Simulation summary

Within r2SCAN+rVV10, a surface Ru atom (bonded to 6 Al and 4 Ru, and to N and Al of the adsorbate; 0.2 Å above the adsorbate-free surface's top heavy atom; one of 2 alike) beside intact adsorbed Al(NMe2)3 on bare RuAl(110) (coverage 1.00 per nm²) is found to have a d_min(Ru–Al) of 2.58 Å, a longest Ru-Al bond distance of 2.71 Å, a min. Ru-Ru bond distance of 2.92 Å, a max. Ru-Ru bond distance of 3.12 Å, a bond length between surface Ru and adsorbate N of 2.28 Å and a bond length between surface Ru and adsorbate Al of 2.64 Å.